Calculated properties

Formula & Case & Functional & Remark & Transition-state energy relative to the separately adsorbed reactants [eV] \\
\hline
reaction MoHCp(CO)3* + O* → MoH(CO)3* + cyclo[CH(O)CHCHCHCH]* on Mo(110) precovered with 11.4 O per nm² & in-plane cell area 1.75 nm² & RPBE//rev-vdW-DF2 & a bond is so stretched that an adsorbate may be little more than its pieces; it may split as it lands; the layer rearranges into a lower form than its reference; the layer has a lower arrangement that the search missed; the barrier may be far too high, as the path may not begin at the reactant's lowest pose; only an estimate, as no saddle converged & 3.55 \\